DFT results

* annealed (1160 °C/0.0013 s) Si stack of 40 nm at 4.6×10²⁰ P/cm³ over 1×10¹⁸ In/cm³: VASP (r²SCAN) with the Fermi model electrical sheet resistance 138 Ω/sq, surface active concentration C_act 25.5 10¹⁹ cm⁻³
* Dy2MgPd2 (P4/mbm): DFT-r2SCAN ρ 8.49 g/cm3, decomposition energy ΔE_d (compound minus competing phases) 1 meV/atom, density of states at the Fermi energy 0.66 per eV per atom
* LaNi4In (#65): DFT-r2SCAN volume per atom 15.8 Å³/atom
* SrNiSn3 (1 1 2) surface (#107), no spin: DFT-PBE surface energy 0.58 J/m^2
* SiO2: α-quartz with 3 C and 1 H added, and 3 Si removed, in charge state +1, structure 1b95ac: our DFT code (PBEsol) energy difference ΔE with respect to the starting configuration -0.08 eV
* calcium silicon nitride (CaSiN2) (#122): r²SCAN+U ΔSCF, scaled to measurement estimated energy of the first 4f–5d absorption band of Eu²⁺ 2.25 eV
* MgCdSi2Se6 (#21): DFT-r2SCAN volume per atom 26.7 Å³/atom
* HoRuIrSi2 (#129): DFT-r2SCAN volume per atom 16.3 Å³/atom